Relaxed structures from a DFT study of Ru on In's site in InP (F-43m)

They can include metastable forms and reference structures, such as a clean host or a free molecule. Learned potentials proposed many of the starting structures, and made any amorphous part.

A periodic cell (In127P128Ru, charge +1), relaxed in DD-r2SCAN (10.3% exact exchange):
256
Lattice="-11.784 11.784 11.784 11.784 -11.784 11.784 11.784 11.784 -11.784" pbc="T T T"
In 11.759 8.873 -8.873
In 8.873 11.759 -8.873
P 7.362 7.363 -7.363
P 13.249 7.402 -7.402
P 10.313 10.314 -7.36
P 7.401 13.249 -7.402
In 5.887 5.887 -5.887
In 11.78 5.912 -5.912
In 8.832 8.833 -5.888
In 5.911 11.781 -5.911
P 7.356 4.414 -4.414
P 13.255 4.434 -4.434
P 4.413 7.357 -4.414
P 10.31 7.365 -4.419
P 7.365 10.31 -4.419
P 4.433 13.256 -4.434
In 11.784 2.955 -2.955
In 17.671 2.951 -2.951
In 2.954 11.785 -2.955
In 2.951 17.672 -2.951
In 5.886 2.939 -2.939
In 2.938 5.886 -2.939
In 8.834 5.888 -2.945
In 14.729 5.895 -2.95
In 5.888 8.834 -2.945
In 11.782 8.837 -2.941
In 8.837 11.783 -2.941
In 5.895 14.729 -2.95
P 7.369 1.473 -1.473
P 13.253 1.477 -1.477
P 19.144 1.47 -1.47
P 4.382 4.382 -1.465
P 10.312 4.42 -1.475
P 16.202 4.418 -1.474
P 7.349 7.35 -1.471
P 1.472 7.37 -1.473
P 13.258 7.364 -1.472
P 4.42 10.312 -1.475
P 10.306 10.307 -1.469
P 1.477 13.253 -1.477
P 7.363 13.259 -1.472
P 4.418 16.203 -1.474
P 1.47 19.144 -1.47
P 1.317 1.317 -1.317
Ru -0.001 0 0
In 5.904 0 0
In 11.783 0 0
In 17.663 0 0
In 2.91 2.911 0.025
In 8.842 2.947 0.001
In 14.725 2.947 -0.001
In -0.001 5.904 0
In 5.872 5.872 0.003
In 11.783 5.892 0
In 2.946 8.843 0.001
In 8.828 8.829 -0.001
In -0.001 11.784 0
In 5.891 11.784 0
In 2.946 14.725 -0.001
In -0.001 17.664 0
P 1.317 -1.317 1.317
P -1.318 1.317 1.317
P 7.369 -1.473 1.473
P 13.253 -1.477 1.477
P 19.144 -1.47 1.47
P 4.423 1.47 1.47
P 10.314 1.477 1.477
P 16.198 1.473 1.473
P 1.47 4.423 1.47
P 7.365 4.418 1.474
P 13.255 4.42 1.475
P -1.474 7.37 1.473
P 4.418 7.365 1.474
P 10.309 7.364 1.472
P 1.477 10.315 1.477
P 7.363 10.309 1.472
P -1.478 13.253 1.477
P 4.42 13.256 1.475
P 1.472 16.198 1.473
P -1.471 19.144 1.47
In 5.886 -2.939 2.939
In 2.91 0.025 2.911
In 8.842 0.001 2.947
In 14.725 -0.001 2.947
In 0.024 2.911 2.911
In 17.681 2.939 2.939
In -2.939 5.886 2.939
In 8.838 5.895 2.95
In 14.733 5.888 2.945
In 0.001 8.843 2.947
In 5.895 8.839 2.95
In 11.785 8.837 2.941
In 8.837 11.785 2.941
In -0.002 14.725 2.947
In 5.888 14.734 2.945
In 2.938 17.682 2.939
In 11.784 -2.955 2.955
In 17.671 -2.951 2.951
In 5.896 2.951 2.951
In 11.783 2.955 2.955
In 2.951 5.896 2.951
In -2.956 11.785 2.955
In 2.954 11.783 2.955
In -2.952 17.672 2.951
P 7.356 -4.414 4.414
P 13.255 -4.434 4.434
P 4.382 -1.465 4.382
P 10.312 -1.475 4.42
P 16.202 -1.474 4.419
P 1.47 1.47 4.424
P 7.365 1.474 4.419
P 13.255 1.475 4.42
P -1.466 4.382 4.382
P 4.421 4.421 4.421
P 10.312 4.434 4.434
P 16.211 4.414 4.414
P -4.414 7.357 4.414
P 1.473 7.365 4.419
P 7.37 7.37 4.427
P 13.257 7.365 4.419
P -1.475 10.312 4.42
P 4.433 10.312 4.434
P 10.31 10.311 4.414
P -4.435 13.256 4.434
P 1.474 13.256 4.42
P 7.365 13.258 4.419
P -1.474 16.203 4.419
P 4.413 16.211 4.414
In 5.887 -5.888 5.888
In 11.78 -5.912 5.912
In 2.938 -2.939 5.886
In 8.834 -2.945 5.889
In 14.729 -2.95 5.896
In -0.001 0 5.904
In 5.872 0.003 5.873
In 11.783 0 5.892
In -2.939 2.939 5.886
In 8.838 2.95 5.896
In 14.733 2.945 5.889
In 2.951 2.951 5.896
In -5.888 5.887 5.888
In 0.003 5.872 5.873
In 5.896 5.896 5.897
In 11.787 5.912 5.912
In -2.946 8.834 5.889
In 2.949 8.839 5.896
In 8.845 8.845 5.898
In -5.912 11.781 5.912
In -0.001 11.784 5.892
In 5.911 11.787 5.912
In -2.95 14.729 5.896
In 2.945 14.734 5.889
P 7.362 -7.363 7.363
P 13.249 -7.402 7.402
P 4.413 -4.414 7.357
P 10.31 -4.419 7.366
P 1.472 -1.473 7.37
P 7.349 -1.472 7.35
P 13.258 -1.472 7.364
P -1.474 1.473 7.37
P 4.418 1.474 7.365
P 10.309 1.472 7.364
P -4.414 4.414 7.357
P 1.473 4.418 7.365
P 7.37 4.427 7.37
P 13.257 4.419 7.366
P -1.472 7.35 7.35
P -7.363 7.363 7.363
P 4.427 7.37 7.37
P 10.318 7.402 7.402
P -4.419 10.31 7.366
P 1.471 10.309 7.364
P 7.401 10.319 7.402
P -7.403 13.249 7.402
P -1.472 13.259 7.364
P 4.418 13.258 7.366
In 8.832 -5.888 8.833
In 5.888 -2.945 8.834
In 11.782 -2.941 8.837
In 2.946 0.001 8.843
In 8.828 -0.001 8.829
In 0.001 2.947 8.843
In 5.895 2.95 8.839
In 11.785 2.941 8.837
In -2.946 5.888 8.834
In 2.949 5.895 8.839
In 8.845 5.898 8.845
In -5.888 8.833 8.833
In -0.001 8.829 8.829
In 5.897 8.845 8.845
In -2.942 11.783 8.837
In 2.941 11.785 8.837
In 11.759 -8.873 8.873
In 11.808 8.873 8.873
In -8.874 11.759 8.873
In 8.873 11.809 8.873
P 10.313 -7.361 10.314
P 7.365 -4.419 10.31
P 4.42 -1.475 10.312
P 10.306 -1.469 10.307
P 1.477 1.477 10.315
P 7.363 1.472 10.309
P -1.475 4.42 10.312
P 4.433 4.434 10.313
P 10.31 4.414 10.311
P -4.419 7.365 10.31
P 1.471 7.364 10.309
P 7.401 7.402 10.319
P -7.361 10.314 10.314
P -1.47 10.307 10.307
P 4.414 10.311 10.311
P 10.466 10.467 10.467
In 8.873 -8.873 11.76
In 5.911 -5.912 11.781
In 2.954 -2.955 11.785
In 8.837 -2.941 11.783
In -0.001 0 11.784
In 5.891 0 11.784
In 8.837 2.941 11.785
In -2.956 2.955 11.785
In 2.954 2.955 11.783
In -5.912 5.912 11.781
In -0.001 5.892 11.784
In 5.911 5.912 11.787
In -2.942 8.837 11.783
In 2.941 8.837 11.785
In -8.874 8.873 11.759
In 8.873 8.873 11.809
P 7.401 -7.402 13.25
P -7.402 7.402 13.25
P 4.433 -4.434 13.256
P 1.477 -1.477 13.253
P 7.363 -1.472 13.259
P -1.478 1.477 13.254
P 4.42 1.475 13.256
P -4.435 4.434 13.256
P 1.474 4.42 13.256
P 7.365 4.419 13.258
P -1.472 7.364 13.259
P 4.418 7.365 13.258
In 5.895 -2.95 14.729
In 2.946 -0.001 14.725
In -0.002 2.947 14.725
In 5.888 2.945 14.734
In -2.95 5.895 14.729
In 2.945 5.888 14.734
P 4.418 -1.474 16.203
P 1.472 1.473 16.198
P -1.474 4.418 16.203
P 4.413 4.414 16.211
In 2.951 -2.951 17.672
In -0.001 0 17.664
In 2.938 2.939 17.682
In -2.952 2.951 17.672
P 1.47 -1.47 19.145
P -1.471 1.47 19.145

A periodic cell (In127P128Ru, net moment 1 μB), relaxed in DD-r2SCAN (10.3% exact exchange):
256
Lattice="-11.784 11.784 11.784 11.784 -11.784 11.784 11.784 11.784 -11.784" pbc="T T T"
In 8.842 11.782 -8.839
P 10.315 10.307 -7.368
P 7.37 13.258 -7.368
In 5.891 5.891 -5.892
In 8.843 8.831 -5.897
In 14.732 8.83 -5.895
In 5.896 11.784 -5.897
In 5.891 17.675 -5.893
P 7.363 4.419 -4.419
P 10.316 7.355 -4.424
P 16.206 7.353 -4.425
P 7.371 10.308 -4.426
P 4.415 19.133 -4.406
In 14.73 5.868 -2.965
In 5.896 8.836 -2.953
In 11.788 8.831 -2.952
In 2.95 11.782 -2.952
In 8.847 11.781 -2.956
In 11.782 2.944 -2.943
In 5.888 2.95 -2.942
In 2.944 5.921 -2.92
In 8.839 5.89 -2.947
In 5.893 14.728 -2.949
In 2.945 17.652 -2.927
P 1.471 1.474 -1.471
P 7.357 1.476 -1.466
P 13.255 1.473 -1.466
P 19.15 1.475 -1.472
P 4.416 4.426 -1.468
P 10.31 4.419 -1.471
P 16.206 4.417 -1.472
P 13.26 7.349 -1.486
P 7.368 7.366 -1.476
P 4.431 10.316 -1.484
P 10.318 10.308 -1.479
P 1.478 13.251 -1.476
P 7.379 13.261 -1.487
P 1.469 19.137 -1.467
P 1.489 7.416 -1.429
P 4.414 16.166 -1.445
In 5.887 -0.002 0.005
In 11.779 0 0.005
In 17.679 -0.001 0.003
In 2.943 2.95 0.003
In 14.731 2.945 0.004
In 8.834 2.95 0.004
In 0.008 5.915 0.009
In 5.89 5.903 0.002
In 11.784 5.891 0.001
In 8.845 8.836 -0.004
In 14.729 8.83 -0.009
In 5.911 11.784 -0.02
In 2.962 14.662 0.04
In 0.009 17.65 0.009
In 5.887 17.662 0.004
In 2.943 20.614 0.003
In 2.96 8.916 0.057
In 0.06 11.795 0.061
P 7.36 -1.477 1.477
P 13.252 -1.476 1.477
P -1.471 1.474 1.472
P 4.416 1.474 1.476
P 10.305 1.475 1.477
P 16.209 1.476 1.477
P 1.474 4.427 1.475
P 7.359 4.426 1.476
P 13.256 4.418 1.475
P -1.43 7.416 1.49
P 4.418 7.379 1.474
P 10.313 7.367 1.474
P 16.202 7.364 1.471
P 7.376 10.316 1.461
P 4.349 13.069 1.542
P -1.477 13.251 1.479
P 1.481 16.165 1.482
P 7.337 16.166 1.477
P -1.468 19.137 1.47
P 4.415 19.138 1.477
P 1.469 22.093 1.469
P 1.653 10.49 1.655
In 2.945 -0.003 2.946
In 8.833 -0.002 2.948
In 14.729 0.002 2.946
In 0.003 2.95 2.944
In 5.888 2.95 2.948
In 11.771 2.956 2.948
In 17.687 2.956 2.944
In -2.921 5.921 2.945
In 2.945 5.906 2.946
In 8.811 5.921 2.948
In 14.729 5.892 2.946
In 11.787 8.84 2.947
In 5.835 8.916 2.932
In 8.843 11.782 2.941
Ru 2.946 11.872 2.946
In 5.852 14.662 2.93
In -2.928 17.652 2.945
In 2.945 17.655 2.946
In 0.003 20.614 2.944
In 0.055 8.916 2.961
In -2.952 11.782 2.951
In 0.04 14.661 2.962
P 4.237 10.49 4.239
P 1.542 13.068 4.35
P 13.254 -4.42 4.418
P 4.422 -1.475 4.423
P 10.305 -1.478 4.419
P 16.207 -1.476 4.415
P 1.475 1.474 4.417
P 7.362 1.474 4.421
P 13.249 1.476 4.416
P -1.469 4.426 4.417
P 4.417 4.427 4.418
P 10.292 4.437 4.417
P 16.203 4.418 4.417
P 1.473 7.379 4.419
P 7.321 7.416 4.403
P 13.257 7.364 4.421
P -1.485 10.316 4.432
P 10.314 10.313 4.42
P 7.368 13.252 4.414
P -1.446 16.165 4.415
P 4.41 16.165 4.41
P -4.407 19.133 4.415
P 1.476 19.138 4.416
In 2.931 8.916 5.836
In 5.831 11.795 5.832
In 11.783 -5.889 5.897
In 8.835 -2.953 5.895
In 14.729 -2.944 5.889
In 0.004 -0.002 5.888
In 5.9 -0.003 5.9
In 11.78 -0.001 5.889
In -2.943 2.95 5.888
In 2.948 2.95 5.889
In 14.728 2.945 5.889
In 8.832 2.952 5.893
In 0.001 5.903 5.89
In 5.883 5.915 5.884
In 11.778 5.895 5.893
In -2.954 8.835 5.897
In 8.825 8.847 5.885
In 14.73 8.83 5.901
In -5.897 11.784 5.896
In -0.02 11.783 5.912
In -2.95 14.728 5.894
In 2.93 14.661 5.852
In 8.836 14.727 5.892
In 0.004 17.662 5.888
In 5.882 17.65 5.883
P 4.402 7.416 7.322
P 7.321 10.326 7.322
P 1.477 16.165 7.337
P 7.366 -7.368 7.367
P 13.259 -7.347 7.383
P 10.316 -4.413 7.375
P 16.201 -4.417 7.363
P 1.476 -1.477 7.36
P 7.38 -1.473 7.38
P 13.256 -1.471 7.361
P -1.466 1.476 7.358
P 4.42 1.474 7.363
P 10.309 1.475 7.364
P 16.204 1.473 7.359
P -4.419 4.419 7.363
P 1.475 4.426 7.36
P 7.356 4.434 7.357
P 13.253 4.417 7.364
P -1.477 7.366 7.368
P 10.3 7.371 7.36
P -4.427 10.308 7.372
P 1.46 10.316 7.377
P 13.256 10.307 7.371
P -7.369 13.259 7.371
P -1.487 13.261 7.379
P 4.413 13.251 7.368
In 11.783 -8.832 8.844
In 8.839 -5.89 8.84
In 5.895 -2.953 8.836
In 2.947 -0.002 8.833
In 0.003 2.95 8.835
In 11.784 2.943 8.84
In 5.892 2.952 8.833
In -2.948 5.89 8.84
In 2.947 5.921 8.812
In 8.835 5.894 8.836
In -5.898 8.831 8.844
In -0.005 8.835 8.845
In 5.884 8.847 8.826
In 11.78 8.831 8.841
In -8.84 11.782 8.843
In -2.956 11.781 8.848
In 2.941 11.782 8.844
In 8.814 11.784 8.815
In 5.891 14.727 8.836
In 11.791 -2.937 8.85
In 8.861 0 8.862
P 10.319 -7.35 10.32
P 7.375 -4.413 10.317
P 4.419 -1.478 10.306
P 1.476 1.474 10.306
P 7.364 1.475 10.309
P -1.472 4.419 10.311
P 4.416 4.436 10.293
P 10.309 4.416 10.309
P -4.425 7.355 10.317
P 1.474 7.367 10.314
P 7.359 7.371 10.301
P -7.369 10.307 10.316
P -1.48 10.308 10.319
P 4.419 10.313 10.315
P 10.295 10.312 10.296
P 10.354 -1.458 10.355
In 8.843 -8.832 11.784
In 5.897 -5.889 11.784
In 8.85 -2.937 11.792
In 0.004 0 11.78
In 5.889 -0.001 11.78
In -2.943 2.944 11.783
In 8.839 2.943 11.784
In 2.948 2.956 11.772
In 0 5.891 11.785
In 5.892 5.895 11.779
In -2.952 8.831 11.789
In 2.946 8.84 11.788
In 8.84 8.831 11.781
In 11.775 11.781 11.776
P 7.382 -7.348 13.26
P 1.476 -1.476 13.253
P 7.36 -1.471 13.257
P -1.467 1.473 13.255
P 4.415 1.476 13.25
P 1.475 4.418 13.256
P 7.364 4.417 13.254
P -1.486 7.349 13.261
P 4.421 7.364 13.258
P 7.37 10.306 13.257
In 5.888 -2.944 14.729
In 2.945 0.002 14.73
In 0.003 2.945 14.732
In 5.888 2.945 14.729
In -2.965 5.868 14.731
In 2.945 5.892 14.73
In -5.896 8.83 14.733
In -0.01 8.83 14.73
In 5.901 8.83 14.731
P 7.362 -4.417 16.202
P 4.415 -1.476 16.208
P 1.476 1.476 16.21
P 7.358 1.473 16.205
P -1.473 4.417 16.206
P 4.416 4.418 16.204
P -4.425 7.353 16.207
In 0.002 -0.001 17.68
In 2.943 2.956 17.688
P -1.473 1.475 19.151

A periodic cell (In127P128Ru, charge -1, net moment 2 μB), relaxed in DD-r2SCAN (10.3% exact exchange):
256
Lattice="-11.784 11.784 11.784 11.784 -11.784 11.784 11.784 11.784 -11.784" pbc="T T T"
In 11.814 8.87 -8.869
In 8.919 11.777 -8.92
P 7.365 7.365 -7.365
P 13.254 7.37 -7.368
P 10.317 10.302 -7.37
P 7.413 13.236 -7.413
In 5.893 5.894 -5.893
In 11.786 5.897 -5.896
In 8.843 8.843 -5.899
In 5.92 11.789 -5.921
P 7.362 4.417 -4.418
P 13.256 4.42 -4.418
P 4.419 7.367 -4.42
P 10.31 7.365 -4.418
P 7.367 10.313 -4.422
P 4.435 13.255 -4.435
In 2.955 11.788 -2.955
In 5.891 14.736 -2.95
In 5.883 2.947 -2.944
In 11.783 2.946 -2.945
In 17.683 2.94 -2.941
In 2.948 5.888 -2.948
In 8.836 5.892 -2.946
In 14.733 5.89 -2.943
In 5.893 8.841 -2.949
In 11.785 8.839 -2.948
In 8.839 11.788 -2.949
In 2.931 17.7 -2.932
P 7.36 1.471 -1.472
P 13.256 1.473 -1.472
P 4.414 4.416 -1.471
P 10.309 4.419 -1.471
P 16.206 4.416 -1.47
P 1.473 7.363 -1.473
P 7.363 7.366 -1.472
P 13.258 7.364 -1.471
P 4.419 10.313 -1.474
P 10.31 10.312 -1.473
P 1.477 13.258 -1.477
P 7.363 13.261 -1.474
P 4.414 16.211 -1.477
P 1.461 19.176 -1.462
P 1.334 1.409 -1.334
In 5.874 0.004 0.004
In 11.781 -0.001 -0.001
In 2.913 2.915 -0.03
In 8.832 2.944 0
In 14.733 2.944 0.004
In 0.002 5.878 -0.002
In 5.886 5.888 -0.002
In 11.783 5.892 0.002
In 2.945 8.836 -0.002
In 8.837 8.838 0.001
In 0 11.786 -0.001
In 5.891 11.786 0
In 2.944 14.736 -0.001
In -0.005 17.694 0.004
P -1.288 1.287 1.288
P 1.333 -1.334 1.409
P 7.36 -1.472 1.471
P 13.256 -1.472 1.473
P 4.404 1.473 1.474
P 10.311 1.476 1.476
P 16.207 1.471 1.471
P 1.481 4.414 1.466
P 7.362 4.418 1.475
P 13.258 4.421 1.477
P -1.472 7.36 1.471
P 4.418 7.365 1.474
P 10.311 7.366 1.476
P 1.471 10.311 1.473
P 7.365 10.313 1.474
P -1.476 13.257 1.476
P 4.417 13.26 1.473
P 1.471 16.208 1.471
P -1.474 19.164 1.474
In 5.883 -2.944 2.947
In 11.783 -2.946 2.946
In 17.683 -2.941 2.941
In 2.914 -0.03 2.915
In 8.832 0 2.945
In 14.732 0.004 2.945
In 0.006 2.864 2.864
In 5.879 2.938 2.939
In 17.697 2.938 2.938
In -2.938 5.87 2.938
In 2.941 5.884 2.941
In 8.836 5.891 2.948
In -0.004 8.835 2.945
In 5.891 8.837 2.948
In 2.945 11.784 2.946
In 0 14.735 2.945
In 5.892 14.732 2.948
In -2.939 17.688 2.939
In 2.944 17.685 2.947
In 11.781 2.953 2.953
In 14.734 5.892 2.952
In 11.784 8.839 2.952
In -2.953 11.786 2.953
In 8.839 11.784 2.951
P 7.362 -4.418 4.418
P 13.256 -4.418 4.42
P 4.414 -1.471 4.416
P 10.309 -1.471 4.419
P 16.206 -1.471 4.416
P 1.481 1.466 4.414
P 7.362 1.475 4.419
P 13.258 1.477 4.421
P -1.453 4.37 4.371
P 4.418 4.419 4.419
P 10.314 4.432 4.432
P 16.215 4.412 4.413
P -4.413 7.352 4.413
P 1.47 7.362 4.416
P 7.366 7.366 4.422
P 13.261 7.369 4.427
P -1.477 10.31 4.421
P 4.417 10.312 4.42
P 10.312 10.312 4.424
P -4.432 13.253 4.432
P 1.471 13.258 4.419
P 7.365 13.259 4.421
P -1.476 16.205 4.419
P 4.417 16.205 4.418
In 5.893 -5.893 5.894
In 11.786 -5.896 5.897
In 2.948 -2.948 5.888
In 8.836 -2.947 5.893
In 14.733 -2.943 5.89
In 0.002 -0.002 5.878
In 5.886 -0.002 5.888
In 11.783 0.002 5.892
In -2.938 2.938 5.87
In 2.941 2.94 5.885
In 8.836 2.948 5.891
In 14.734 2.952 5.893
In -5.894 5.893 5.894
In -0.005 5.863 5.863
In 5.89 5.891 5.891
In 11.78 5.915 5.915
In -2.953 8.833 5.893
In 2.942 8.835 5.89
In 8.837 8.84 5.901
In -5.916 11.787 5.915
In -0.002 11.784 5.892
In 5.895 11.782 5.897
In -2.948 14.732 5.891
In 2.946 14.731 5.893
P -1.472 7.349 7.349
P 7.365 -7.365 7.366
P 13.254 -7.368 7.37
P 4.42 -4.42 7.368
P 10.31 -4.419 7.365
P 1.473 -1.474 7.363
P 7.363 -1.473 7.366
P 13.257 -1.471 7.365
P -1.472 1.471 7.36
P 4.418 1.474 7.366
P 10.311 1.476 7.366
P -4.413 4.412 7.352
P 1.47 4.416 7.362
P 7.366 4.421 7.366
P 13.26 4.427 7.369
P -7.368 7.368 7.368
P 4.416 7.364 7.364
P 10.316 7.398 7.398
P -4.427 10.307 7.369
P 1.471 10.31 7.365
P 7.367 10.313 7.37
P -7.398 13.251 7.397
P -1.476 13.257 7.366
P 4.418 13.258 7.365
In 8.843 -5.9 8.843
In 5.893 -2.95 8.841
In 11.785 -2.948 8.839
In 2.945 -0.002 8.836
In 8.837 0 8.839
In -0.004 2.944 8.835
In 5.891 2.947 8.838
In 11.784 2.952 8.839
In -2.953 5.892 8.834
In 2.942 5.89 8.835
In 8.837 5.901 8.84
In -0.004 8.829 8.829
In 5.895 8.836 8.836
In -2.953 11.783 8.839
In 2.947 11.782 8.839
In 11.814 -8.869 8.87
In -5.916 8.852 8.852
In 11.743 8.912 8.912
In -8.912 11.825 8.912
In 8.869 11.754 8.87
P 10.317 -7.37 10.303
P 7.368 -4.422 10.314
P 4.419 -1.474 10.313
P 10.311 -1.473 10.312
P 1.471 1.473 10.311
P 7.365 1.474 10.313
P -1.477 4.421 10.31
P 4.417 4.42 10.312
P 10.312 4.424 10.312
P -4.427 7.369 10.307
P 1.471 7.364 10.31
P 7.367 7.37 10.313
P -7.392 10.322 10.322
P -1.474 10.306 10.307
P 4.42 10.31 10.31
P 7.369 13.25 10.303
P 10.374 10.45 10.45
In 8.92 -8.92 11.778
In 5.921 -5.921 11.789
In 2.955 -2.955 11.788
In 8.839 -2.949 11.788
In 0 -0.001 11.786
In 5.892 0 11.786
In 2.945 2.946 11.785
In -2.954 2.953 11.786
In 8.839 2.951 11.784
In -5.916 5.915 11.787
In -0.002 5.892 11.784
In 5.896 5.897 11.782
In -2.953 8.839 11.783
In 2.947 8.839 11.782
In -8.913 8.912 11.825
In 8.869 8.87 11.754
Ru -11.752 11.752 11.752
In 5.905 11.782 11.782
P 7.413 -7.414 13.237
P 4.435 -4.435 13.256
P 1.477 -1.478 13.258
P 7.363 -1.474 13.261
P -1.476 1.476 13.257
P 4.418 1.473 13.26
P -4.432 4.432 13.253
P 1.471 4.419 13.258
P 7.365 4.421 13.259
P -7.398 7.398 13.251
P -1.476 7.366 13.257
P 4.418 7.365 13.258
P 7.369 10.302 13.25
In 5.891 -2.951 14.736
In 2.945 -0.001 14.736
In 0 2.944 14.735
In 5.892 2.948 14.732
In -2.948 5.891 14.732
In 2.946 5.892 14.731
P 4.414 -1.477 16.211
P 1.471 1.471 16.208
P -1.476 4.418 16.205
P 4.417 4.417 16.206
In 2.931 -2.932 17.7
In -0.005 0.004 17.694
In -2.939 2.938 17.688
In 2.944 2.947 17.685
P 1.461 -1.462 19.176
P -1.474 1.473 19.164
